DFT results

ordered GeS₁.₅Se₀.₅, sheet | HSE | ionization energy 6.39 eV